Calculated properties

When Mn-doped GaN (P63mc, 2.78% of Ga sites substituted, 1.2×10²¹ cm⁻³) (neutral dopants in a periodic supercell, lattice constants fixed at the undoped r2SCAN values, 3m site symmetry, without SOC) is calculated with HSE06 on r2SCAN geometries (remark: not checked against measurements), the calculated average energy of the third-lowest majority-spin impurity band within the band gap, referenced to the valence band maximum is 1.42 eV, the calculated bottom of the third-lowest majority-spin impurity band in the gap (above the valence band edge) is 1.34 eV, the calculated top of the third-lowest majority-spin impurity band in the gap (above the valence band edge) is 1.52 eV, the filling of the third-lowest majority-spin impurity band in the gap is 25 %, the share on Mn of the third-lowest majority-spin impurity band in the gap is 45 % and the share on Mn's neighbors of the third-lowest majority-spin impurity band in the gap is 34 %.